Simulation summary

Q: What does r2SCAN give for P on Si's site next to Ti on Hf's site in HfSiO4 (I41/amd) (charge -2, C1 symmetry)?
A: The mean distance from P to 3 O neighbours (for the defect's P) is 1.571 Å and the net spin moment is 1 μB.